We ran r2SCAN+rVV10 on monoclinic C15H12ClN5O (P2_1, No. 4) and found that its average Bader charge of C is 0.22 e, its average Bader charge of H is 0.12 e, its average Bader charge of O is -1.25 e, its average Bader charge of N is -0.66 e and its average Bader charge of Cl is -0.25 e.
When Th6CoTl2 (P-62m) is calculated with DFT (r2SCAN), the average Bader charge of Th is 0.72 e, the average Bader charge of Co is -1.57 e and the average Bader charge of Tl is -1.37 e.
When tetragonal La2MgIr4Ga3 (P-4m2, No. 115) is calculated with DFT (r2SCAN), the average Bader charge of La is 1.65 e, the average Bader charge of Mg is 1.54 e, the average Bader charge of Ir is -1.47 e and the average Bader charge of Ga is 0.35 e.
We ran DFT (r2SCAN) on orthorhombic EuPdGa3 (Cmcm, No. 63) and found that its average Bader charge of Eu is 1.36 e, its average Bader charge of Pd is -0.92 e and its average Bader charge of Ga is -0.15 e.
When monoclinic CeAg2SnBr8 (P2/m, No. 10) is calculated with r2SCAN+rVV10, the average Bader charge of Ag is 0.57 e, the average Bader charge of Ce is 2.00 e, the average Bader charge of Sn is 1.33 e and the average Bader charge of Br is -0.56 e.
We ran DFT (r2SCAN) on Ag3MnS4 (I-42m) and found that its average Bader charge of Ag is 0.50 e, its average Bader charge of Mn is 1.22 e and its average Bader charge of S is -0.68 e.
When cubic ZrAu2Zn (Fm-3m, No. 225) is calculated with DFT (r2SCAN), the average Bader charge of Zr is 1.80 e, the average Bader charge of Au is -1.09 e and the average Bader charge of Zn is 0.37 e.
We ran DFT (r2SCAN) on tetragonal ScMgRh4Ga2 (P4/mmm, No. 123) and found that its average Bader charge of Sc is 1.58 e, its average Bader charge of Mg is 1.60 e, its average Bader charge of Rh is -0.99 e and its average Bader charge of Ga is 0.39 e.
We ran DFT (r2SCAN) on CrPaO5 (C2) and found that its average Bader charge of Cr is 2.23 e, its average Bader charge of Pa is 3.04 e and its average Bader charge of O is -1.05 e.
When hexagonal YbCu5 (P6/mmm) is calculated with DFT (r2SCAN), the average Bader charge of Yb is 1.43 e and the average Bader charge of Cu is -0.29 e.
When RbCa2IO6 (Pnnm) is calculated with DFT (r2SCAN), the average Bader charge of Rb is 0.85 e, the average Bader charge of Ca is 1.63 e, the average Bader charge of I is 3.64 e and the average Bader charge of O is -1.29 e.
We ran DFT (r2SCAN) on MgAgAu14 (P4/mmm) and found that its average Bader charge of Mg is 1.65 e, its average Bader charge of Ag is 0.30 e and its average Bader charge of Au is -0.14 e.
When Y6RuO12 (R-3) is calculated with DFT (r2SCAN), the average Bader charge of Y is 2.23 e, the average Bader charge of Ru is 2.28 e and the average Bader charge of O is -1.31 e.
When SrPtGaGe2 (I-4m2) is calculated with DFT (r2SCAN), the average Bader charge of Sr is 1.39 e, the average Bader charge of Pt is -1.06 e, the average Bader charge of Ga is 0.24 e and the average Bader charge of Ge is -0.29 e.
We ran DFT (r2SCAN) on tetragonal Cu3Ga (I4/mmm, No. 139) and found that its average Bader charge of Cu is -0.08 e and its average Bader charge of Ga is 0.25 e.
When orthorhombic TiO2 (Pnma, No. 62) is calculated with DFT (r2SCAN), the average Bader charge of Ti is 2.36 e and the average Bader charge of O is -1.18 e.